Computed values

HSE06 predicts that the NaMoF₆ (001) surface [Fm3̄m] (thickness t = 8.4 Å) has a magnetic moment of 0.1 μ_B/atom.
optPBE-vdW predicts that Fe₈Zn [I4/mmm] has a magnetic moment of 2.1 μ_B/atom.
PBEsol gives La₄FeNiO₈ [C2/m] a magnetic moment of 0.3 μ_B/atom.
r2SCAN gives the MgFe₆Ge₆ (101̄1) surface [P6/mmm] (thickness t = 7.5 Å) a magnetic moment of 1.1 μ_B/atom.
r2SCAN gives the CoNi₅ (110) surface [P4/mmm] (thickness t = 3.5 Å) a magnetic moment of 0.9 μ_B/atom.
PBEsol+SOC predicts that Rh₃CoGa₄ [P4/mmm] has a magnetic moment of 0.1 μ_B/atom.
PBEsol predicts that PrLiIn₅ [P4/mmm] has a magnetic moment of 0.3 μ_B/atom.
PBEsol predicts that Fe2CoNi2 [R-3m] has a magnetic moment of 1.5 μ_B/atom.
r2SCAN predicts that the (110) surface of TaMnRuGa [F-43m] (4.3 Å film) has a magnetic moment of 0.7 μ_B/atom.
PBEsol gives the Ce₂In (112̄0) surface [P6₃/mmc] (thickness t = 10.7 Å) a magnetic moment of 0.5 μ_B/atom.
LDA gives Ir3Co [R-3m] a magnetic moment of 0.4 μ_B/atom.
r2SCAN predicts that ScTi₄In₅ [P4/mmm] (remark: doubtful) has a magnetic moment of 0.1 μ_B/atom.